Q: What does r2SCAN meta-GGA give for LaMg/Al₂O₃ (remark: a learned potential made the glass; this method failed a lab check: effective work function on HfO₂)?
A: The effective work function (EWF) is 3.34 eV.

Task: estimate the r2SCAN+rVV10 result for cubic ZnSe(110) on top of tetragonal BiOCl(001), fit 2.
Answer: work of separation 0.253 J/m², minimum distance across the interface d_min 2.85 Å and interface dipole Δ 0.343 eV

Task: estimate the r2SCAN+rVV10 with HSE06 band edges result for cubic Pt(110) on a rhombohedral NaErS₂(101̄4) substrate, fit 2 (remark: this method failed a lab check: a barrier's change between two metals on one substrate; 4f levels left out).
Answer: barrier height ΦBn 1.20 eV and barrier height ΦBp 1.94 eV

Task: estimate the r2SCAN+rVV10 result for a vertical PtSSe/SnSb₂Te₄ heterostructure of monolayers.
Answer: interlayer binding energy 15.3 meV Å⁻², vdW gap width 3.46 Å and interface dipole Δ 0.158 eV